Bi2Te3, sheet
functional: revPBE
calculated energy band gap: 1.09 eV

ordered Sc₀.₆Al₀.₄N (space group No. 12)
functional: PET-MAD-S 1.6 (machine-learned potential)
atomic volume: 10.1 Å³ per atom